First-principles data

At the r²SCAN level, a (111)-oriented surface of double perovskite Ca2CoTaO6 (non-spin-polarized) shows a surface energy of 1.67 J/m². According to r²SCAN, the (100) surface of CdGa7Al7PbAs16 (space group C2) (remark: may be polar) has a surface energy of 0.73 J/m². According to r2SCAN+rVV10, the (20-1) surface of CuH2S4 (space group C2/m) has a surface energy of 0.19 J/m². At the r2SCAN+U level, a (210)-oriented surface of elpasolite Rb2NaCrF6 shows a surface energy of 0.58 J/m². At the r2SCAN+rVV10 level, a (041)-oriented surface of Mo2SiS6 (space group Cmm2) (remark: may be polar) shows a surface energy of 0.67 J/m². At the r²SCAN level, a (001)-oriented surface of CsLaTi2O6 (space group P4/mmm) (remark: may be polar) shows a surface energy of 1.41 J/m². At the r²SCAN level, a (111)-oriented surface of Li4BaSrCaSi2N6 (space group C2) shows a surface energy of 0.95 J/m². At the r2SCAN+rVV10 level, a (101)-oriented surface of LiMg2CdAlS5 (space group C2) shows a surface energy of 0.74 J/m². At the r²SCAN level, a (10-11)-oriented surface of hexagonal diamond Si (space group P6_3/mmc) shows a surface energy of 1.58 J/m². In the lab, Si (Fd-3m) shows a surface energy of 1.23 J/m² ({111} implied). At the r²SCAN level, a (301)-oriented surface of Co8Ni (space group I4/mmm) shows a surface energy of 2.32 J/m². At the r²SCAN level, the (11-23) surface of Y7ScO12 (space group R-3) shows a surface energy of 1.44 J/m². According to GGA-PBEsol, a (100)-oriented surface of PtGe3O8 (space group P-42_1m) has a surface energy of 1.32 J/m². At the r²SCAN level, a (02-21)-oriented surface of Ge3Ir2S3 (space group R-3) shows a surface energy of 0.96 J/m². At the r²SCAN level, a (112)-oriented surface of CdZnSiO4 (space group Pnma) shows a surface energy of 1.08 J/m². According to r²SCAN, the (110) surface of MgZn(CN2)2 (space group I212121) has a surface energy of 0.42 J/m². According to r²SCAN, the (110) surface of ZrPtSn (space group F-43m) has a surface energy of 1.92 J/m². At the r2SCAN+rVV10 level, the (102) surface of ZnBe4Se4S (space group P21) shows a surface energy of 0.64 J/m². According to r2SCAN+rVV10, a (001)-oriented surface of TlInCl2 (space group Amm2) (remark: may be polar) has a surface energy of 0.28 J/m². At the r²SCAN level, a (201)-oriented surface of V5Mn2Ru (space group P4/mmm) shows a surface energy of 2.90 J/m². At the r²SCAN level, a (120)-oriented surface of Li3TaO4 (space group Pmn2_1) shows a surface energy of 0.57 J/m². At the r²SCAN level, the (120) surface of Ti2Cu2GeSi (space group Pmn21) shows a surface energy of 1.62 J/m². At the r2SCAN+rVV10 level, a (0001)-oriented surface of PdTeSe (space group P3m1) shows a surface energy of 0.38 J/m². According to r²SCAN, the (112) surface of Zr2ZnGa5 (space group I-4m2) has a surface energy of 1.44 J/m². At the r²SCAN level, the (114) surface of Ta2NbW2Re4 (space group I4/mmm) shows a surface energy of 3.44 J/m².